Computed values

With PET-OMat-S (machine-learned potential), we obtain for Co3NiMn4 (space group Im-3m) an atomic volume of 11.9 A^3/atom.
With OFR2, we obtain for GaAuZr2 (space group Pmmm) an atomic volume of 18.7 A^3/atom.
With MACE-MPA-0+D3(BJ) (machine-learned potential), we obtain for MgLiKSe2 (space group I-4m2) an atomic volume of 24.5 A^3/atom.
Calculations on ScSn2TaO6 (space group Amm2) with PET-OMAD-S (machine-learned potential) yield an atomic volume of 13.6 A^3/atom.
Calculations on Ga3Co2Ni (space group P4/mmm) with r2SCAN meta-GGA yield an atomic volume of 11.7 A^3/atom.
With HSE06+D3(BJ), we obtain for SnS2 (space group R-3m) (+3% uniaxial strain along [1-100]) an atomic volume of 22.1 A^3/atom.
Calculations on Zr3Mg (space group I4/mmm) (+0.75% biaxial strain in the (001) plane) with PET-MAD-S 1.6 (machine-learned potential) yield an atomic volume of 22.8 A^3/atom.
With r2SCAN meta-GGA, we obtain for Al3TiRu2 (space group Amm2) an atomic volume of 14.2 A^3/atom.
Calculations on GaNi2Pd (space group P4/mmm) with DFT (PBEsol) yield an atomic volume of 12.2 A^3/atom.
Calculations on SnPd4Y2Si3 (space group Amm2) with DFT (PBEsol) yield an atomic volume of 17.8 A^3/atom.
With r2SCAN meta-GGA, we obtain for ZnLiKS2 (space group I-4m2) an atomic volume of 20.5 A^3/atom.
With optB88-vdW, we obtain for GeHgSeTe (space group P-6m2) an atomic volume of 36.0 A^3/atom.